DFT results

Crystal  System  Functional  Remark  CBM depth below vacuum [eV]
WMo₂S₅Te  neutral sulfur monovacancy (V(S)) (site 5 of 5) in a sheet, simulation box of 27 atoms  r²SCAN  doubtful  4.28